Simulation summary

monoclinic ordered Cs0.5Li0.5N3 in #14 was studied in r2SCAN+rVV10, where its theoretical bandgap energy equals 4.94 eV.